Computed values

amorphous InGaZnO₄ (a-InGaZnO₄), O atom (bonded to 1 In and 2 Zn; 3.27 Å from the defect) at interstitial H (charge -1; as a hydroxyl; nearest metals Zn at 2.4 Å, Zn at 2.4 Å, Zn at 2.5 Å, In at 2.7 Å and Ga at 2.8 Å) / LAK on r²SCAN geometries (remark: such values missed their lab check; a learned potential made the glass; metals trap two of the electrons, and in HSE06 such forms are almost never as stable as charge +1; includes a lasting rearrangement of the glass) / oxygen-17 quadrupolar coupling C_Q 4.85 MHz